First-principles data

formula; symmetry; functional; remark; formation energy from the elements [eV per atom]
Cd2SnPbAs2Sb2; P1; DFT-PBEsol; -; 0.03
Ti4WIn3; P4/mmm; MS-B86bl; doubtful: it includes the strain energy of another functional's geometry; -0.18
Ba2Cd4InSi3; P-4m2; AM05; -; -0.29
Ga2Al4P5As; P3m1; DFT-PBEsol; -; -0.49
ScGaN2; R-3m; RPA@r²SCAN; -; -1.10
ZrTiNi2Au2Al2; P3m1; DFT (LDA); -; -0.60
NbAu; P4/mmm; r²SCAN-L; -; -0.06
Pb3Sc4O9; R3; DFT-r2SCAN; -; -2.79
LaV2O6; C2/m; DFT-PBEsol; -; -2.71
Ca3Tl4Al2; C2/m; MS-PBEl; -; -0.30
K2PdF3Cl; Amm2; WC; -; -2.11
Ti3V3MoMn; R-3; DFT-HSE06; -; 0.27